ordered Hf0.5Ti4.5Ge3 (space group P312); SOGGA; N(E) within ~0.4 eV of EF: 0.767 states/eV per atom
CoPdP (space group P4/nmm), Mn-on-Co substitution, 1 of 8 replaced; AM05; N(E) within ~0.4 eV of EF: 0.404 states/eV per atom
ordered SrMg0.8Zn0.2 (space group P4/mmm), Hg-on-Zn substitution, 1 of 4 replaced; HSE06; N(E) within ~0.4 eV of EF: 0.738 states/eV per atom
full-Heusler MnCo2Ge, Cr-on-Mn substitution, 25% Cr-doped; LDA; N(E) within ~0.4 eV of EF: 0.618 states/eV per atom; electron spin polarization in an energy window around EF: 33.79 %; net spin magnetization integrated over the cell: 18.99 μ_B; largest atomic spin magnetic moment: 2.911 μ_B
Sn5Ge7 (space group P3), As-on-Ge substitution (next to 4 Sn), 1 of 21 replaced; HSE06; N(E) within ~0.4 eV of EF: 0.170 states/eV per atom
Sr2CuNi3Sb4 (space group C222), Pt-on-Ni substitution (5-fold site), 1 of 9 replaced; LDA; N(E) within ~0.4 eV of EF: 0.484 states/eV per atom
NiNbP2 (space group P63/mmc); r²SCAN-L; N(E) within ~0.4 eV of EF: 0.418 states/eV per atom
Ta2Pt (space group I4/mcm), Nb-on-Ta substitution, 1 of 16 replaced; v2-sregTM; N(E) within ~0.4 eV of EF: 0.753 states/eV per atom
Y2RuIr3Si4 (space group C222); PBEsol; N(E) within ~0.4 eV of EF: 0.492 states/eV per atom
Ru5PdGa6 (space group C2/m); optPBE-vdW; N(E) within ~0.4 eV of EF: 0.614 states/eV per atom
Zr3TiC2Sn2 (space group P3m1), neutral Zr vacancy (site 2 of 3), 32-atom cell; r2SCAN; N(E) within ~0.4 eV of EF: 0.347 states/eV per atom
TiPt7 (space group C2/m); optB88-vdW; N(E) within ~0.4 eV of EF: 0.843 states/eV per atom
ordered ScSe0.75S0.25 (space group Cmmm), P-on-Se substitution (site 2 of 2), 1 of 12 replaced; PBEsol; N(E) within ~0.4 eV of EF: 0.496 states/eV per atom
Ca2IrInN (space group P4/mmm), Al-on-In substitution, 1 of 6 replaced; MS-B86bl; N(E) within ~0.4 eV of EF: 0.436 states/eV per atom
MgNiP (space group P63/mmc), B substituting for P, 1 in 8; mBEEF; N(E) within ~0.4 eV of EF: 0.435 states/eV per atom
La8FeGa2 (space group P-1); HSE06; N(E) within ~0.4 eV of EF: 0.742 states/eV per atom